Calculated properties

r²SCAN on r²SCAN+rVV10 geometries run on bare TiN(100), surface Ti atom (bonded to 5 N, and to C of the adsorbate; level with the adsorbate-free surface's top heavy atom) beside intact adsorbed acetylacetone (enol), coverage 0.86 per nm² finished: Bader charge of Ti (ground state) = 1.88 e, Bader charge of Ti (with the core hole, counting its charge) = 1.50 e